Task: estimate the LDA result for orthorhombic Ta₃Ge₄Si₂ (space group C222, #21).
Answer: mean density of states in a window of roughly ±0.2 eV centred on EF 0.382 states/eV per atom

Q: What does PBE give for the rhombohedral antimony (112̄0) surface (6.6 Å film)?
A: The average nearest-neighbor distance is 2.806 Å, the extent of the slab's atomic coordinates along the surface normal is 4.103 Å and the shortest nearest-neighbor distance is 2.700 Å.

Q: What does r2SCAN give for the B11 TiAg (1 1 0) surface (4.1 Å film) (remark: doubtful: it includes the strain energy of another functional's geometry)?
A: The surface energy γ is 1.69 J/m^2.

Q: What does PBEsol give for a neutral P vacancy (site 1 of 2) in Ga4NP3 (space group P-4m2) (32-atom cell)?
A: The calculated max. energy gap near EF is 0.271 eV and the calculated energy gap between occupied and unoccupied states is 0.000 eV.

Q: What does PBEsol give for the (100) surface of Zr2N (space group P42/mnm) (10.7 Å film)?
A: The mean density of states in a window of roughly ±0.2 eV centred on EF is 0.906 states/eV per atom.

Q: What does vdW-DF-cx give for neutral V(As) in rhombohedral In₂NAs (space group R3m, #160) (28-atom cell, from the pure elements) (remark: doubtful: it includes the strain energy of another functional's geometry)?
A: The E_form is 0.10 eV.

Q: What does PET-MAD-S 1.6 (machine-learned potential) give for Cd(Tl) in hexagonal Mo₃TlTe₃ (space group P6₃/m, #176) (1 in 4)?
A: The substitution energy is 0.96 eV.

Task: estimate the LDA result for the CuAl2-type Zr₂Fe (1 0 1) surface (8.3 Å film).
Answer: mean density of states in a window of roughly ±0.2 eV centred on EF 1.267 states/eV per atom

Q: What does PBE give for the orthorhombic TaTiSi₂ (0 1 0) surface (space group Cmmm, #65) (11.4 Å film)?
A: The surface energy γ is 1.29 J/m^2.

Q: What does PBEsol give for the tetragonal AlCu (1 1 0) surface (space group P4/mmm, #123) (10.0 Å film)?
A: The work function Φ is 4.56 eV.

Q: What does PBE give for neutral Liᵢ in monoclinic Hf₂ZrTiO₈ (space group Pm, #6) (24-atom cell) (remark: doubtful)?
A: The total magnetic moment per cell is 1 Bohr magnetons and the highest spin moment of any atom is 0.425 Bohr magnetons.

Q: What does PBEsol give for triclinic Y₄Sc₄Si₄O₁₉F (space group P1, #1)?
A: The cell length a is 6.547 Å, the cell parameter along the b axis is 7.774 Å and the cell parameter along the c axis is 9.414 Å.